| Formula | Case | Functional | Remark | Hill bulk modulus [GPa] | Hill shear modulus [GPa] |
|---|---|---|---|---|---|
| (La, P)-codoped t-Hf0.5Zr0.5O2 (P42/nmc) with dopants on 9.38% and 9.38% of cation sites, respectively | no applied stress, one SQS realization with cell contents Hf13Zr13La3P3O64 | r2SCAN+rVV10 | not checked against measurements; the tetragonal cell is distorted, and is tetragonal only on average | 184 | 38 |
| monoclinic P21/c Hf0.5Zr0.5O2 co-doped with Sr (3.12%) and Ta (6.25%) on the cation sublattice | no applied stress, one SQS realization with cell contents Zr15Hf14Ta2SrO64 | r2SCAN+rVV10 | not checked against measurements | 172 | 96 |
| monoclinic (P21/c) ZrO2 with La on 6.25% of the cation sites, Sc on 6.25% of the cation sites and compensating vacancies on 3.12% of the O sites | stress-free, one quasi-random Zr28La2Sc2O62 cell | r2SCAN+rVV10 | not checked against measurements | 148 | 80 |
| Mg-doped polar orthorhombic (Pca2_1) HfO2 with Mg on 3.12% of cation sites, compensating vacancies on 1.56% and uncompensated vacancies on 3.12% of the O sites | no applied stress, one SQS realization with cell contents Hf31MgO61 | r2SCAN+rVV10 | not checked against measurements | 215 | 109 |
| polar orthorhombic HfO2 (space group Pca2_1) with compensating V_O on 1.56% of O sites and La on 6.25% of cation sites, the dopants filling adjacent cation planes normal to the b axis in turn | σ = 0, Hf30La2O63 supercell | PBEsol | not checked against measurements | 201 | 101 |
| polar orthorhombic (Pca21) HfO2 with Pr on 18.8% of the cation sites and compensating vacancies on 4.69% of the O sites | stress-free, one quasi-random Hf26Pr6O61 cell | HSE06 | not checked against measurements; the polar phase is strongly distorted | 196 | 90 |
| monoclinic P21/c ZrO2 co-doped with Si (3.12%) and Ce (3.12%) on the cation sublattice | no applied stress, one SQS realization with cell contents Zr30SiCeO64 | r2SCAN+rVV10 | not checked against measurements | 210 | 84 |
| t-phase (P42/nmc) HfO2 with Ca dopants on 3.12% of cation sites and both compensating (1.56%) and uncompensated (3.12%) vacancies on the O sublattice | no applied stress, one SQS realization with cell contents Hf31CaO61 | r2SCAN+rVV10 | not checked against measurements; the tetragonal cell is distorted, and is tetragonal only on average | 113 | 40 |